Formula; Symmetry; Functional; Remark; Formation enthalpy [eV/atom]
Bi4As2O3; P-3m1; SevenNet-l3i5+D3(BJ) (machine-learned potential); -; -0.53
ZnPbHg6S8 (zinc lead mercury sulfide); Pm; r2SCAN meta-GGA; doubtful: it includes the strain energy of another functional's geometry; -0.35
intermetallic ScTiCu4In2; I4mm; optPBE-vdW; doubtful: it includes the strain energy of another functional's geometry; -0.09
BaPbAsCl; Pmm2; r²SCAN+rVV10; -; -1.26
YNi2Ge2 (yttrium nickel germanide); P4/nmm; PET-OMat-S (machine-learned potential); -; -0.70
WTaSe4 (tungsten tantalum selenide); Cmm2; PET-MAD-S 1.6 (machine-learned potential); doubtful: it includes the strain energy of another functional's geometry; -0.78
Ta4WMo3; Fmmm; MACE-MPA-0 (machine-learned potential); -; -0.17
Bi3CuSiSe7; P63; PET-MAD-S 1.6+D3(BJ) (machine-learned potential); -; -0.39